At the r²SCAN level, MgZn2N2 (space group Ibca) shows a ΔE_f of -0.34 eV/atom.